{"compound": "wurtzite ZnO", "space_group": "P63mc", "system": "Cu on Zn's site next to F on O's site, charge +1, spin 1/2, about Cs symmetry", "method": "HSE06 hybrid DFT", "summed spin population Σρ(Cu) [electrons]": 0.76, "summed spin population Σρ(F) [electrons]": 0.00, "summed spin population Σρ(O) [electrons]": 0.23, "summed spin population Σρ(Zn) [electrons]": 0.01}
{"compound": "oxygen vacancy in 4:1:1 amorphous In-Ga-Zn oxide (In:Ga:Zn cation ratio)", "system": "independent structural model 4 with 174 atoms", "method": "HISS", "remark": "a learned potential made the glass; not checked against measurements; the highest saddle's energy is only estimated; corrected for the glass's own relaxation", "percolation threshold energy for long-range hopping above the most stable site, charge state +2 [eV]": 1.98}
{"compound": "the reaction CH2C(CH2)NH2* → CH2C(CH)NH2* + H* on Mo/N-terminated β-Mo2N(001)", "method": "harmonic transition-state theory on r2SCAN+rVV10//rev-vdW-DF2", "remark": "the same calculation in rev-vdW-DF2 missed its lab check on barriers; the program warned about an electronic state", "decadic logarithm of the forward rate coefficient in s⁻¹ at 200 °C": 8.4, "decadic logarithm of the forward rate coefficient in s⁻¹ at 300 °C": 9.1, "decadic logarithm of the forward rate coefficient in s⁻¹ at 400 °C": 9.7, "log₁₀(k_−1/s⁻¹), reverse step, per site with θ = 1 for each reacting adsorbate, T = 300 °C": 6.3}
{"compound": "surface reaction Ta(NH3)Br4(a) → Ta(NH2)Br4(a) + H(a) on the N termination of ε-TaN(10-11)", "method": "RPBE//rev-vdW-DF2", "remark": "a reactant or product has no intact minimum", "forward activation barrier from the adsorbed reactant [eV]": 1.37}
{"compound": "bare Co(0001)", "system": "reaction hexyne → C6H9* + H* (by C-H scission; hexyne = 3-hexyne), 0.84 nm² cell", "method": "optB88-vdW//r2SCAN+rVV10", "remark": "r2SCAN+rVV10 missed its lab check on barriers", "energy barrier with respect to the adsorbed state [eV]": 0.62, "TS energy relative to separated reactants [eV]": -2.20}
{"compound": "SnS-type monolayer of SnS in its polar form", "system": "doped by two symmetric gates, carriers at 300 K, atoms held fixed", "method": "r2SCAN+rVV10", "remark": "not checked against measurements; rough if the carriers fill a light pocket", "height of the Fermi level above the top of the valence band at 10×10¹³ holes per square centimeter [meV]": -156, "height of the Fermi level above the top of the valence band at 3×10¹³ holes per square centimeter [meV]": -52, "height of the Fermi level above the top of the valence band at 1×10¹³ holes per square centimeter [meV]": -4, "EF − EC at n = 1×10¹³ cm⁻² [meV]": 14, "EF − EC at n = 3×10¹³ cm⁻² [meV]": 70}
{"compound": "gaseous InH2Me", "system": "name: dihydrido(methyl)indium", "method": "binary-encounter-Bethe (BEB) theory on Hartree-Fock orbitals with an ωB97M-V threshold", "remark": "not checked against measurements", "electron-impact TICS at 10 eV [Å²]": 0.0267, "electron-impact TICS at 12 eV [Å²]": 0.520, "electron-impact TICS at 15 eV [Å²]": 1.42, "electron-impact TICS at 20 eV [Å²]": 3.35, "electron-impact TICS at 30 eV [Å²]": 5.71, "electron-impact TICS at 50 eV [Å²]": 7.67}
{"compound": "orthorhombic CaPdIn4", "space_group": "Cmcm", "system": "r2SCAN-relaxed structure, a < c < b", "method": "PBEsol + Boltzmann transport with a constant mean free path", "remark": "the same calculation in r2SCAN missed its lab check", "ordinary RH at 295 K (H ∥ a, low-field limit, negative if electron-like) [×10⁻¹⁰ m³/C]": 1.55, "ordinary Hall coefficient R0 at 295 K in a weak field parallel to b (negative for electron-like carriers) [×10⁻¹⁰ m³/C]": 0.675, "low-field ordinary Hall coefficient RH at 295 K for B ∥ c [×10⁻¹⁰ m³/C]": 3.02, "orientationally averaged weak-field ordinary Hall coefficient at 295 K [×10⁻¹⁰ m³/C]": 1.75}
{"compound": "substrate-free ZrO2 film 6 cation layers thick, cut parallel to the (101) plane of the tetragonal P42/nmc crystal", "system": "indexed on a 3.6 × 3.6 × 5.2 Å cell, bare, doped with 1 Si for Zr per 45 Å² cell, dopants in the outermost cation layer", "method": "PBEsol on r2SCAN+rVV10 geometries", "remark": "not checked against measurements", "solution energy with α-cristobalite consumed and monoclinic ZrO2 released [eV per Si]": 0.704, "dopant-induced shift in the vacuum-level step ΔE_vac (dopant side minus far side) [eV]": 0.71}
{"compound": "amorphous oxide with a metal composition of In:Ga:Zn = 1:1:4", "system": "In atom (bonded to 5 O; 3.36 Å from the defect) at an O vacancy holding one H (charge -1; as H on metal; the missing O was bonded to 1 In and 3 Zn; nearest metals Ga at 1.5 Å, In at 1.8 Å, Zn at 2.5 Å, Zn at 2.6 Å and Zn at 3.3 Å)", "method": "r2SCAN meta-GGA", "remark": "not checked against measurements; a learned potential made the glass; metals trap two of the electrons, and in HSE06 such forms are almost never as stable as charge +1; without the cell's charged background, about 0.2 eV higher per unit of positive charge; with the core hole its sign may differ", "initial-state ΔBE(In 1s) vs. the In mean in the defect-free film [eV]": 0.39, "initial-state contribution to the In 1s binding energy shift, referenced to the same atom with no defect present [eV]": 0.11}
{"compound": "gas-phase reaction MoH2Cp2 + SiH3NHSiH3 → MoH(N(SiH3)2)Cp2 + H2", "system": "second reactant: a molecular model of an imide bridge; surface modeled: silicon nitride", "method": "r2SCAN-D4//ωB97X-D3(BJ)", "remark": "not checked against measurements", "H(TS) − H(separated reactants) at 298 K on the singlet (S = 0) surface [kJ/mol]": 212.9}
{"compound": "Hf0.5Zr0.5O2:Al (Pca2₁, 6.25% cation-site substitution, 1.56% of O sites vacant for charge balance)", "system": "(111) film, equibiaxial strain -2%, one SQS realization, cell contents Hf15Zr15Al2O63", "method": "r2SCAN+rVV10", "remark": "the polar phase is strongly distorted", "mean Al charge state from Bader partitioning, positive for electron loss [e]": 2.59, "mean Hf charge state from Bader partitioning, positive for electron loss [e]": 2.73, "mean Zr charge state from Bader partitioning, positive for electron loss [e]": 2.69, "mean O charge state from Bader partitioning, positive for electron loss [e]": -1.37}
{"compound": "surface step Rh(CH2CHCH2)* + O* → Rh(CH2CHCH)* + OH* on the (111) face of rhodium", "method": "rev-vdW-DF2", "dTS(C-H), breaking bond [Å]": 1.38, "TS H···O distance (bond formation) [Å]": 1.26, "imaginary frequency of the transition state (magnitude, rigid slab) [1/cm]": 1500, "net atomic Bader charges summed over the adsorbate in the transition state [e]": -0.57, "ZPE correction to Ea,fwd [eV]": -0.18}
{"compound": "Σ5 (210)[001] symmetric tilt coincidence-site-lattice boundary in CsCl-type NiAl with S occupying the Ni site", "system": "0.73 nm² per solute atom", "method": "RPBE", "remark": "not checked against measurements", "Rice-Wang change in work of separation per solute atom, solute at its most stable site on either fracture surface (negative if embrittling) [eV]": -2.72}
{"compound": "F on O's site in amorphous In-Ga-Zn oxide (In:Ga:Zn = 1:3:2)", "system": "at an O site originally bonded to Ga at 1.82 Å, Ga at 1.88 Å, Zn at 1.94 Å", "method": "HSE06 (relaxed in HSE06)", "remark": "a learned potential made the glass; not checked against measurements; one site in one model; the ion has left its site, so it's more like an interstitial near a neutral vacancy", "(+/-) thermodynamic transition level below the conduction band edge [eV]": -0.23}
{"compound": "alpha-aluminum(III) oxide", "space_group": "R-3c", "system": "substitutional C on the Al site next to substitutional Si on the Al site, charge state +2", "method": "r2SCAN meta-GGA", "q_Bader(O) averaged over 3 atoms 4.2 Å from the defect center [e]": -1.67}